DFT (r2SCAN) run on monoclinic Ga₂O₃, Ga vacancy (V_Ga), 4-fold O-coordinated Ga site, mean distance 1.84 Å, total magnetic moment 2 μB for q = -1 and 1 μB for q = -2, metastable configuration for q = -2 (remark: one charge is never the lowest (negative U); the carrier changes its orbital on the way; the host also self-traps holes; such barriers missed their lab check, and real ones can be far lower) finished: nonradiative hole capture barrier in the Marcus approximation, charge state -2 before capture = 0.08 eV
hybrid DFT (HSE06) run on 4H-SiC (P6₃mc), Ir interstitial (Irᵢ), M_tot = 1 μ_B at q = +2, M_tot = 0 μ_B at q = +1, metastable state at q = +1 (remark: one charge is never the lowest (negative U); a lower electronic state was found; other motions may carry the capture; such barriers missed their lab check, and real ones can be far lower) finished: Marcus barrier for electron capture in charge state +2 = 0.25 eV
HISS run on wurtzite GaN (P63mc), interstitial N, net spin 1 μB at charge +2 and 2 μB at charge +1 (remark: such barriers missed their lab check, and real ones can be far lower) finished: Marcus barrier for electron capture in charge state +2 = 1.17 eV, classical hole-capture energy barrier from the crossing of the configuration-coordinate curves, initial charge +1 = 0.07 eV, nonradiative hole capture barrier in the Marcus approximation, charge state +1 before capture = 0.08 eV
DD-r2SCAN run on monoclinic HfO₂ (P2₁/c), substitutional Br on the O site (Br_O), O sublattice position coordinated by 3 Hf atoms, mean separation 2.08 Å, total spin magnetization 0 μB (charge state +5), 1 μB (charge state +4) (remark: it has rearranged away from the named sites; a lower electronic state was found; one charge is never the lowest (negative U); an unsure charge correction; such barriers missed their lab check, and real ones can be far lower) finished: Marcus barrier for electron capture in charge state +5 = 1.80 eV
hybrid DFT (HSE06) run on ZB InP, In vacancy (V_In), M_tot = 1 μ_B at q = 0, M_tot = 2 μ_B at q = -1, metastable state at q = 0 (remark: the same atoms are lower as another defect; may be a broken-symmetry spin state; the spin is unsure; other motions may carry the capture; from an extrapolated curve; such barriers missed their lab check, and real ones can be far lower) finished: Marcus barrier for electron capture in charge state 0 = 0.34 eV
hybrid DFT (HSE06) run on α-Ge, Bi–vacancy defect pair (Bi_Ge–V_Ge), N↑ − N↓ equivalent to 2 μB at q = -1 and 1 μB at q = -2 (remark: the spin is unsure; depends on the cell's size; such barriers missed their lab check, and real ones can be far lower) finished: Marcus barrier for electron capture in charge state -1 = 0.62 eV, nonradiative hole capture barrier in the Marcus approximation, charge state -2 before capture = 0.49 eV
DD-r2SCAN run on diamond cubic Si (Fd-3m), interstitial Ti, net spin 2 μB at charge +2 and 3 μB at charge +1 (remark: this level is far from its measurements; such barriers missed their lab check, and real ones can be far lower) finished: nonradiative hole capture barrier in the Marcus approximation, charge state +1 before capture = 0.00 eV
DFT (r2SCAN) run on quartz (SiO₂) (P3₂21), vacancy–vacancy defect pair (V_O–V_Si), M_tot = 0 μ_B at q = +2, M_tot = 1 μ_B at q = +1, metastable state at q = +1 (remark: one charge is never the lowest (negative U); an unsure charge correction; the carrier changes its orbital on the way; such barriers missed their lab check, and real ones can be far lower) finished: Marcus barrier for electron capture in charge state +2 = 0.38 eV, classical hole-capture energy barrier from the crossing of the configuration-coordinate curves, initial charge +1 = 0.14 eV, nonradiative hole capture barrier in the Marcus approximation, charge state +1 before capture = 0.02 eV
hybrid DFT (HSE06) run on InGaZnO₄ (P2/m), substitutional P on the O site (P_O), ordered-cation cell, O site, neighbours 2 Ga + 2 Zn, d_avg = 2.03 Å, M = 0 μB (q = +1), M = 1 μB (q = 0), metastable at q = +1 (remark: one charge is never the lowest (negative U); other motions may carry the capture; one vibration describes it poorly; from an extrapolated curve; such barriers missed their lab check, and real ones can be far lower) finished: nonradiative hole capture barrier in the Marcus approximation, charge state 0 before capture = 0.01 eV
hybrid DFT (HSE06) run on m-ZrO₂, substitutional W on the Zr site (W_Zr), N↑ − N↓ equivalent to 2 μB at q = 0 and 3 μB at q = -1 (remark: from an extrapolated curve; such barriers missed their lab check, and real ones can be far lower) finished: Marcus barrier for electron capture in charge state 0 = 0.13 eV
DD-r2SCAN run on beta-Si₃N₄, substitutional Os on the Si site (Os_Si), N↑ − N↓ equivalent to 1 μB at q = +1 and 0 μB at q = 0 (remark: such barriers missed their lab check, and real ones can be far lower) finished: nonradiative hole capture barrier in the Marcus approximation, charge state 0 before capture = 0.61 eV
DD-r2SCAN run on bixbyite In₂O₃ (Ia-3), O self-interstitial (Oᵢ), N↑ − N↓ equivalent to 1 μB at q = +1 and 0 μB at q = 0 (remark: the host also self-traps holes; such barriers missed their lab check, and real ones can be far lower) finished: nonradiative hole capture barrier in the Marcus approximation, charge state 0 before capture = 0.00 eV
DD-r2SCAN run on cubic diamond (C), substitutional Ni impurity (Ni_C), N↑ − N↓ equivalent to 3 μB at q = -1 and 2 μB at q = -2 (remark: the carrier changes its orbital on the way; such barriers missed their lab check, and real ones can be far lower) finished: Marcus barrier for electron capture in charge state -1 = 0.35 eV
DFT (r2SCAN) run on zinc-blende SiGe (F-43m), Pt on Si's site, an ordered alloy, net spin 1 μB at charge -1 and 0 μB at charge -2 (remark: the same atoms are lower as another defect; the spin is unsure; one charge would lose its carrier to a band; the carrier changes its orbital on the way; such barriers missed their lab check, and real ones can be far lower) finished: Marcus barrier for electron capture in charge state -1 = 0.13 eV, nonradiative hole capture barrier in the Marcus approximation, charge state -2 before capture = 1.98 eV
DFT (r2SCAN) run on hexagonal La₂O₃ (P-3m1), substitutional Mn on the La site (Mn_La), M_tot = 3 μ_B at q = +1, M_tot = 4 μ_B at q = 0, metastable state at q = +1 (remark: one charge is never the lowest (negative U); may be a broken-symmetry spin state; one vibration describes it poorly; from an extrapolated curve; such barriers missed their lab check, and real ones can be far lower) finished: Marcus barrier for electron capture in charge state +1 = 0.31 eV